With AM05, we obtain for half-Heusler ZrPtGe in F-43m (on the lattice of TiPtGe) a frequency of the lowest Γ-point optical mode (negative values denote imaginary frequencies) of 211.6 cm-1.

Calculations on CdZnPbGeO6 in R3 with MACE-MPA-0 (machine-learned potential) yield a frequency of the lowest Γ-point optical mode (negative values denote imaginary frequencies) of 92.71 cm-1.

Calculations on HfZrO4 in I4_1md with MACE-MPA-0 (machine-learned potential) yield a frequency of the lowest Γ-point optical mode (negative values denote imaginary frequencies) of 73.97 cm-1.

With rVV10, we obtain for RuAl2 in P-3m1 (remark: doubtful: differences from other cells or methods may come from unequal k-meshes, smearings or other settings) a frequency of the lowest Γ-point optical mode (negative values denote imaginary frequencies) of 165.2 cm-1.

Calculations on trigonal K3NaSe2O8 with r²SCAN yield a frequency of the lowest Γ-point optical mode (negative values denote imaginary frequencies) of 36.87 cm-1, an orientationally averaged electronic relative permittivity εr,∞ of 2.430, a static refractive index n(0) averaged over directions of 1.559 and a ne − no of 0.020.

With PBE, we obtain for a sheet of In2Te3 a frequency of the lowest Γ-point optical mode (negative values denote imaginary frequencies) of -61.13 cm-1.

With MACE-MPA-0 (machine-learned potential), we obtain for Sb2AlNP2 in P3m1 (remark: doubtful: it relaxed to a cell whose proportions differ from the given one's by over 8%) a frequency of the lowest Γ-point optical mode (negative values denote imaginary frequencies) of 35.38 cm-1.

With PBE+D3(BJ), we obtain for a sheet of Si a frequency of the lowest Γ-point optical mode (negative values denote imaginary frequencies) of -129.1 cm-1.

Calculations on Cd3ZnSe2Te2 in P3m1 (-1.5% uniaxial strain along [0001]) with SevenNet-0 (machine-learned potential) yield a frequency of the lowest Γ-point optical mode (negative values denote imaginary frequencies) of 22.83 cm-1.

Calculations on Cd4HgSe5 in Cm with MACE-MPA-0+D3(BJ) (machine-learned potential) yield a frequency of the lowest Γ-point optical mode (negative values denote imaginary frequencies) of 21.65 cm-1.

Calculations on TiZr2Se6 in Immm with MACE-MPA-0 (machine-learned potential) yield a frequency of the lowest Γ-point optical mode (negative values denote imaginary frequencies) of 37.91 cm-1.

With PET-OMat-S (machine-learned potential), we obtain for ZnFeCo4S8 in F-43m a frequency of the lowest Γ-point optical mode (negative values denote imaginary frequencies) of 133.4 cm-1.